Relaxed structures from a DFT study of the reaction Si-O-H* + ZrCl4 → Si-O-ZrCl3* + HCl (next cycle's ligand exchange; following O-H* + SiCl4 → O-SiCl3* + HCl and then O-SiCl3* + H2O → O-SiCl2(OH)* + HCl and then O-SiCl2(OH)* + H2O → O-SiCl(OH)2* + HCl and then O-SiCl(OH)2* + H2O → O-Si(OH)3* + HCl; the grafted Si is bonded to one O of the surface) on α-cristobalite SiO2(101) with 4.9 single silanols per nm²

They can include metastable forms, forms that only their symmetry keeps from distorting, and reference structures, such as a clean host or a free molecule. Many lattices were held, and may come from another functional. Learned potentials proposed many of the starting structures, and made any amorphous part.

A slab (3 Cl, 17 H, 67 O, 33 Si and 1 Zr atoms), relaxed in r2SCAN+rVV10 with the first 40 atoms held:
121
Lattice="12.8567 0 0 -2.0524 12.6918 0 0 0 25" pbc="T T F"
H 7.08 2.814 6
H 3.353 5.987 6
H -0.375 9.16 6
H 8.755 12.333 6
H 1.73 0.184 6.474
H 10.859 3.357 6.474
H 7.132 6.53 6.474
H 3.405 9.703 6.474
O 5.86 1.102 7.332
O 2.133 4.275 7.332
O 11.262 7.448 7.332
O 7.535 10.621 7.332
Si 6.589 2.542 7.355
Si 2.862 5.715 7.355
Si -0.866 8.888 7.355
Si 8.264 12.061 7.355
Si 2.254 0.294 7.843
O 9.266 0.518 7.774
Si 11.383 3.467 7.843
O 5.539 3.691 7.774
Si 7.656 6.64 7.843
O 1.812 6.864 7.774
Si 3.929 9.813 7.843
O 10.942 10.037 7.774
O 0 2.816 7.898
O 9.129 5.989 7.898
O 5.402 9.162 7.898
O 1.675 12.335 7.898
Si 5.232 0.017 8.345
O 2.383 1.84 8.29
Si 1.505 3.19 8.345
O 11.512 5.013 8.29
Si 10.634 6.363 8.345
O 7.785 8.186 8.29
Si 6.907 9.536 8.345
O 4.058 11.358 8.29
O 7.806 2.577 8.414
O 4.078 5.75 8.414
O 0.351 8.923 8.414
O 9.48 12.096 8.414
Si 5.384 4.898 8.846
Si 10.772 11.235 8.846
Si 9.105 1.718 8.852
O 10.41 2.671 8.867
O 6.683 5.854 8.864
Si 1.65 8.065 8.854
O 2.953 9.021 8.867
O -0.774 12.186 8.87
O 5.239 0.648 9.836
O 10.679 7.011 9.82
O 6.936 10.196 9.82
O 1.541 3.771 9.856
O 8.902 1.137 10.346
O 5.226 4.336 10.349
O 1.459 7.478 10.347
O 10.501 10.63 10.314
O 9.349 5.242 11.215
O 5.533 8.465 11.178
O 1.772 11.645 11.243
Si 4.608 0.368 11.294
O 0.138 2.094 11.334
Si 0.921 3.509 11.324
Si 10.057 6.697 11.27
Si 6.314 9.879 11.269
O 8.981 7.841 11.644
O 3.618 1.572 11.715
O -0.092 4.718 11.668
O 5.268 11.039 11.692
Si 11.07 10.755 11.82
Si 9.457 1.291 11.861
Si 5.768 4.547 11.86
Si 1.98 7.663 11.872
O -0.315 10.095 11.873
O 10.917 0.629 12.012
O 3.464 7.054 12.048
O 7.234 3.915 12.071
O 9.59 2.839 12.293
O 5.872 6.103 12.281
Si 4.996 7.458 12.335
O 2.085 9.227 12.27
Si 1.173 10.558 12.289
O -1.618 12.303 12.251
O 5.8 0.358 12.392
Si 12.45 0.987 12.393
Si 8.786 4.238 12.364
O 11.233 6.749 12.377
O 7.482 9.878 12.382
O 2.09 3.53 12.452
O 8.42 0.499 12.826
Si 3.468 2.767 12.803
O 4.726 3.769 12.809
Si -0.319 5.881 12.775
O 0.97 6.855 12.842
Si 8.782 8.992 12.769
O 10.074 9.964 12.817
Si 5.081 12.235 12.756
O 1.216 11.24 13.738
O 8.989 4.944 13.817
O 5.14 8.219 13.77
O -0.239 1.569 13.894
H 9.879 4.878 14.194
O -0.702 5.222 14.213
O 8.434 8.326 14.208
O 4.824 11.525 14.247
O 3.372 2.195 14.332
H 5.962 8.1 14.264
H 5.009 10.567 14.282
H 8.821 7.466 14.406
H 0.29 1.015 14.498
H -0.201 4.454 14.509
H 4.233 2.156 14.786
H 2.338 1.029 15.03
Si 0.725 11.579 15.238
O 1.843 0.219 15.289
Cl 6.43 1.628 15.359
O -0.109 10.303 15.77
O 2.109 11.843 16.064
Zr 3.971 12.142 16.354
H -0.605 10.372 16.588
Cl 5.046 10.036 16.759
Cl 6.112 0.21 18.573

A slab (3 Cl, 17 H, 67 O, 33 Si and 1 Zr atoms), relaxed in r2SCAN+rVV10 with the first 40 atoms held:
121
Lattice="12.8567 0 0 -2.0524 12.6918 0 0 0 25" pbc="T T F"
H 7.08 2.814 6
H 3.353 5.987 6
H -0.375 9.16 6
H 8.755 12.333 6
H 1.73 0.184 6.474
H 10.859 3.357 6.474
H 7.132 6.53 6.474
H 3.405 9.703 6.474
O 5.86 1.102 7.332
O 2.133 4.275 7.332
O 11.262 7.448 7.332
O 7.535 10.621 7.332
Si 6.589 2.542 7.355
Si 2.862 5.715 7.355
Si -0.866 8.888 7.355
Si 8.264 12.061 7.355
Si 2.254 0.294 7.843
O 9.266 0.518 7.774
Si 11.383 3.467 7.843
O 5.539 3.691 7.774
Si 7.656 6.64 7.843
O 1.812 6.864 7.774
Si 3.929 9.813 7.843
O 10.942 10.037 7.774
O 0 2.816 7.898
O 9.129 5.989 7.898
O 5.402 9.162 7.898
O 1.675 12.335 7.898
Si 5.232 0.017 8.345
O 2.383 1.84 8.29
Si 1.505 3.19 8.345
O 11.512 5.013 8.29
Si 10.634 6.363 8.345
O 7.785 8.186 8.29
Si 6.907 9.536 8.345
O 4.058 11.358 8.29
O 7.806 2.577 8.414
O 4.078 5.75 8.414
O 0.351 8.923 8.414
O 9.48 12.096 8.414
Si 10.772 11.234 8.84
Si 9.113 1.72 8.856
O 10.411 2.68 8.865
Si 5.38 4.892 8.854
O 6.68 5.85 8.864
Si 1.651 8.063 8.856
O 2.95 9.026 8.866
O -0.776 12.187 8.872
O 5.214 0.619 9.844
O 1.509 3.862 9.808
O 10.686 7.032 9.808
O 6.907 10.195 9.823
O 5.219 4.301 10.35
O 10.488 10.62 10.302
O 8.995 1.149 10.367
O 1.485 7.47 10.351
O 9.285 5.327 11.197
Si 4.641 0.456 11.344
O 0.273 2.145 11.34
Si 0.93 3.629 11.286
Si 10.033 6.76 11.251
O 5.505 8.564 11.3
Si 6.309 9.967 11.305
O 1.811 11.739 11.494
O 8.979 7.93 11.599
O 3.642 1.682 11.678
O -0.155 4.758 11.669
O 5.32 11.178 11.717
O -0.276 10.107 11.795
Si 11.104 10.749 11.786
Si 9.527 1.381 11.885
Si 5.762 4.546 11.861
Si 1.996 7.668 11.88
O 11.012 0.782 12.131
O 7.231 3.915 12.083
O 3.472 7.057 12.1
O 5.89 6.119 12.183
O -1.572 12.311 12.175
O 9.634 2.946 12.255
O 2.145 3.758 12.336
O 2.107 9.234 12.262
O 5.883 0.551 12.375
Si 12.58 1.021 12.36
Si 8.77 4.306 12.352
O 11.2 6.798 12.37
Si 5.009 7.46 12.385
O 7.521 9.98 12.378
Si 1.171 10.541 12.375
Si 3.424 2.866 12.771
Si -0.355 5.931 12.781
O 0.952 6.881 12.839
Si 8.796 9.058 12.75
O 10.128 9.981 12.819
Si 5.125 12.373 12.793
O 8.496 0.609 12.856
O 4.737 3.798 12.865
O 8.973 5.012 13.805
O 0.137 1.552 13.886
H 1.052 1.921 13.93
O 5.194 8.041 13.887
O 1.011 10.964 13.911
O 2.948 2.264 14.196
H 9.866 4.958 14.179
O -0.769 5.312 14.223
H 6.098 8.061 14.229
O 8.423 8.355 14.168
H 8.789 7.479 14.34
O 4.736 11.838 14.284
H 3.523 1.608 14.656
H -0.203 4.718 14.733
H 5.34 11.262 14.761
H 3.13 12.617 15.062
Cl 8.917 12.262 15.184
O 4.275 0.207 15.281
Si 1.082 11.732 15.331
O -0.33 12.491 15.577
Zr 0.047 0.623 16.071
O 1.47 10.706 16.514
Cl 0.139 2.968 16.564
H 0.992 9.881 16.611
Cl 10.673 12.525 18.275

A slab (3 Cl, 17 H, 67 O, 33 Si and 1 Zr atoms), relaxed in r2SCAN+rVV10 with the first 40 atoms held:
121
Lattice="12.8567 0 0 -2.0524 12.6918 0 0 0 25" pbc="T T F"
H 7.08 2.814 6
H 3.353 5.987 6
H -0.375 9.16 6
H 8.755 12.333 6
H 1.73 0.184 6.474
H 10.859 3.357 6.474
H 7.132 6.53 6.474
H 3.405 9.703 6.474
O 5.86 1.102 7.332
O 2.133 4.275 7.332
O 11.262 7.448 7.332
O 7.535 10.621 7.332
Si 6.589 2.542 7.355
Si 2.862 5.715 7.355
Si -0.866 8.888 7.355
Si 8.264 12.061 7.355
Si 2.254 0.294 7.843
O 9.266 0.518 7.774
Si 11.383 3.467 7.843
O 5.539 3.691 7.774
Si 7.656 6.64 7.843
O 1.812 6.864 7.774
Si 3.929 9.813 7.843
O 10.942 10.037 7.774
O 0 2.816 7.898
O 9.129 5.989 7.898
O 5.402 9.162 7.898
O 1.675 12.335 7.898
Si 5.232 0.017 8.345
O 2.383 1.84 8.29
Si 1.505 3.19 8.345
O 11.512 5.013 8.29
Si 10.634 6.363 8.345
O 7.785 8.186 8.29
Si 6.907 9.536 8.345
O 4.058 11.358 8.29
O 7.806 2.577 8.414
O 4.078 5.75 8.414
O 0.351 8.923 8.414
O 9.48 12.096 8.414
Si 5.384 4.898 8.845
Si 10.772 11.235 8.846
Si 9.106 1.719 8.852
O 10.41 2.672 8.867
O 6.683 5.854 8.864
Si 1.65 8.065 8.854
O 2.953 9.022 8.867
O -0.774 12.186 8.87
O 5.236 0.645 9.837
O 10.681 7.011 9.819
O 6.933 10.2 9.818
O 1.541 3.771 9.856
O 8.905 1.139 10.347
O 5.224 4.334 10.347
O 1.465 7.476 10.347
O 10.5 10.629 10.315
O 9.35 5.244 11.214
O 5.533 8.471 11.18
Si 4.609 0.373 11.299
O 0.146 2.094 11.34
Si 0.924 3.511 11.327
Si 10.059 6.699 11.27
Si 6.312 9.885 11.267
O 1.77 11.652 11.261
O 8.983 7.844 11.64
O 3.621 1.58 11.717
O -0.092 4.72 11.671
O 5.268 11.045 11.694
Si 11.071 10.753 11.82
Si 9.463 1.294 11.861
Si 5.771 4.55 11.856
Si 1.985 7.663 11.872
O -0.314 10.091 11.87
O 10.922 0.633 12.013
O 7.236 3.913 12.063
O 3.469 7.055 12.054
O 9.593 2.843 12.292
O 5.88 6.106 12.272
Si 5.002 7.46 12.337
O 2.089 9.227 12.267
Si 1.172 10.555 12.297
O -1.615 12.3 12.251
O 5.805 0.369 12.392
Si 12.456 0.986 12.397
Si 8.785 4.239 12.361
O 11.234 6.75 12.378
O 7.486 9.887 12.376
O 2.094 3.539 12.453
O 8.427 0.502 12.825
Si 3.472 2.776 12.804
O 4.729 3.779 12.809
Si -0.317 5.883 12.777
O 0.973 6.856 12.841
Si 8.779 8.995 12.765
O 10.076 9.962 12.819
Si 5.084 12.243 12.756
O 8.98 4.946 13.815
O 5.156 8.212 13.775
O 1.204 11.216 13.754
O -0.233 1.561 13.9
H 9.865 4.875 14.201
O -0.698 5.23 14.218
H 5.995 8.109 14.245
O 8.415 8.324 14.198
O 3.381 2.206 14.334
H 5.025 10.593 14.303
O 4.826 11.546 14.25
H 8.789 7.457 14.393
H 0.304 1.011 14.501
H -0.181 4.48 14.53
H 4.243 2.178 14.787
H 2.357 1.043 15.026
O 1.865 0.233 15.294
Cl 6.47 1.678 15.335
Si 0.751 11.596 15.255
O -0.062 10.335 15.848
O 2.154 11.887 16.04
Zr 4.006 12.209 16.357
H -0.536 10.434 16.676
Cl 5.132 10.138 16.805
Cl 6.085 0.314 18.567

A slab (3 Cl, 17 H, 67 O, 33 Si and 1 Zr atoms), relaxed in r2SCAN+rVV10 with the first 40 atoms held:
121
Lattice="12.8567 0 0 -2.0524 12.6918 0 0 0 25" pbc="T T F"
H 7.08 2.814 6
H 3.353 5.987 6
H -0.375 9.16 6
H 8.755 12.333 6
H 1.73 0.184 6.474
H 10.859 3.357 6.474
H 7.132 6.53 6.474
H 3.405 9.703 6.474
O 5.86 1.102 7.332
O 2.133 4.275 7.332
O 11.262 7.448 7.332
O 7.535 10.621 7.332
Si 6.589 2.542 7.355
Si 2.862 5.715 7.355
Si -0.866 8.888 7.355
Si 8.264 12.061 7.355
Si 2.254 0.294 7.843
O 9.266 0.518 7.774
Si 11.383 3.467 7.843
O 5.539 3.691 7.774
Si 7.656 6.64 7.843
O 1.812 6.864 7.774
Si 3.929 9.813 7.843
O 10.942 10.037 7.774
O 0 2.816 7.898
O 9.129 5.989 7.898
O 5.402 9.162 7.898
O 1.675 12.335 7.898
Si 5.232 0.017 8.345
O 2.383 1.84 8.29
Si 1.505 3.19 8.345
O 11.512 5.013 8.29
Si 10.634 6.363 8.345
O 7.785 8.186 8.29
Si 6.907 9.536 8.345
O 4.058 11.358 8.29
O 7.806 2.577 8.414
O 4.078 5.75 8.414
O 0.351 8.923 8.414
O 9.48 12.096 8.414
Si 5.384 4.898 8.846
Si 10.772 11.235 8.846
Si 9.106 1.719 8.851
O 10.41 2.672 8.867
O 6.683 5.853 8.864
Si 1.65 8.065 8.854
O 2.953 9.022 8.866
O -0.774 12.185 8.87
O 5.237 0.647 9.837
O 10.677 7.008 9.821
O 6.935 10.198 9.818
O 1.541 3.771 9.856
O 8.902 1.139 10.346
O 5.225 4.337 10.349
O 1.466 7.479 10.349
O 10.498 10.631 10.315
O 9.341 5.243 11.215
O 5.53 8.466 11.175
O 1.766 11.646 11.242
Si 4.604 0.368 11.295
O 0.137 2.092 11.33
Si 0.919 3.507 11.323
Si 10.052 6.696 11.27
Si 6.309 9.881 11.265
O 8.978 7.842 11.643
O 3.615 1.573 11.716
O -0.096 4.716 11.667
O 5.263 11.041 11.687
Si 11.065 10.756 11.821
Si 9.454 1.292 11.862
Si 5.764 4.549 11.861
Si 1.979 7.665 11.876
O -0.32 10.094 11.874
O 10.914 0.632 12.016
O 7.229 3.915 12.075
O 3.463 7.061 12.066
O 9.584 2.84 12.296
O 5.87 6.106 12.28
Si 4.998 7.463 12.339
O 2.079 9.229 12.275
Si 1.166 10.56 12.29
O -1.623 12.302 12.255
O 5.795 0.356 12.393
Si 12.448 0.989 12.393
Si 8.78 4.239 12.366
O 11.227 6.746 12.379
O 7.479 9.882 12.377
O 2.085 3.53 12.453
O 8.416 0.497 12.823
Si 3.464 2.768 12.804
O 4.719 3.774 12.808
Si -0.323 5.879 12.774
O 0.965 6.853 12.839
Si 8.775 8.994 12.765
O 10.07 9.964 12.818
Si 5.076 12.235 12.753
O 1.206 11.246 13.736
O 8.985 4.946 13.818
O 5.158 8.227 13.771
O -0.237 1.577 13.892
H 9.876 4.879 14.193
O -0.704 5.221 14.213
H 5.996 8.123 14.242
O 8.416 8.33 14.203
O 4.825 11.523 14.243
O 3.373 2.197 14.333
H 5.01 10.565 14.282
H 8.806 7.473 14.41
H 0.291 1.026 14.499
H -0.197 4.459 14.515
H 4.236 2.159 14.784
H 2.345 1.038 15.036
Si 0.734 11.589 15.241
O 1.851 0.228 15.303
Cl 6.449 1.636 15.341
O -0.09 10.313 15.789
O 2.129 11.853 16.047
Zr 3.989 12.154 16.345
H -0.601 10.398 16.596
Cl 5.069 10.055 16.77
Cl 6.116 0.242 18.558
